Computed values

crystal & space group & case & theory & remark & result \\
\hline
ordered Sn$_{0.125}$Ge$_{0.125}$Si$_{0.75}$ & Pm & - & optPBE-vdW & doubtful: the gap is so narrow that the bands may be crossed or inverted & calculated electronic band gap 0.1 eV \\
AuF$_{6}$K & R$\bar{3}$ & on the lattice of RbAuF6 & DFT (r2SCAN) & without LO-TO splitting & highest optical phonon frequency at Γ 619 1/cm \\
Cd$_{6}$Ga$_{2}$N & Fm$\bar{3}$m & - & r²SCAN-L & - & cell volume per atom 20 Å^3/atom \\
CuSbTe & C2/c & - & B3PW91 & doubtful & calculated lowest direct band-gap energy E$_{dir}$ 0.723 eV \\
Ag$_{2}$Rh$_{5}$ & I4/mmm & +3% uniaxial strain along [001] & PET-OMat-S (machine-learned potential) & - & lowest optical phonon frequency at Γ (imaginary shown as negative) 56.65 1/cm \\
SiTe$_{2}$ & Ibam & - & MACE-MPA-0+D3(BJ) (machine-learned potential) & doubtful: it relaxed to a cell whose proportions differ from the given one's by over 8% & cell volume per atom 31 Å^3/atom \\
GaIn$_{3}$PSb$_{3}$ & R3m & - & hybrid DFT (HSE06) & - & calculated electronic band gap 0.0 eV \\
AgCuZr$_{2}$ & P4/mmm & - & hybrid DFT (HSE06) & - & cell volume per atom 19 Å^3/atom \\